Calculated properties

A complex of the oxygen self-interstitial and the oxygen self-interstitial in m-hafnium oxide (most favourable atomic arrangement for each defect charge) was studied in DD-r2SCAN (remark: the supercell may bias an open shell's anisotropy; not checked against measurements), where its dΔE_f/dε for (001) in-plane biaxial strain (positive in tension), q = +1, εF = 0 at the VBM equals -93 meV/% and its dE_f/dε (uniaxial stress ∥ [100], tensile ε > 0, q = +1, EF = E_VBM) equals -13 meV/%.

Within DFT-r2SCAN, calcium replacing aluminum in alpha-alumina in R-3c, no. 167 (most favourable atomic arrangement for each defect charge) (remark: the supercell may bias an open shell's anisotropy; not checked against measurements) is found to have a dΔE_f/dε for (001) in-plane biaxial strain (positive in tension), q = +1, εF = 0 at the VBM of -261 meV/%, a strain derivative of the defect formation energy for uniaxial stress along [100] (tensile strain positive), charge state +1, EF at the VBM, minimum over defect orientations of -105 meV/% and an upper limit over orientations of the formation energy vs. tensile strain slope, uniaxial stress along [100], charge +1, Fermi energy at the valence band edge of -67 meV/%.

Scandium replacing silicon in quartz (silica) in P3_221, no. 154 (most favourable atomic arrangement for each defect charge) was studied in DD-r2SCAN (remark: the supercell may bias an open shell's anisotropy; not checked against measurements), where its rate of change of formation energy with (001) in-plane biaxial tensile strain at charge 0 equals -101 meV/%, its lowest slope of formation energy vs. tensile strain among defect orientations, uniaxial stress along [100], charge 0 equals -74 meV/% and its strain derivative of the defect formation energy for uniaxial stress along [100] (tensile strain positive), charge state 0, maximum over defect orientations equals 20 meV/%.

Re on Ga's site in InGaZnO4 in P2/m (with its cations ordered, in its lowest form at each charge) was studied in DFT-HSE06 (remark: the supercell may bias an open shell's anisotropy; not checked against measurements), where its dΔE_f/dε for (001) in-plane biaxial strain (positive in tension), q = +3, εF = 0 at the VBM equals 73 meV/% and its dE_f/dε (uniaxial stress ∥ [100], tensile ε > 0, q = +3, EF = E_VBM) equals 0 meV/%.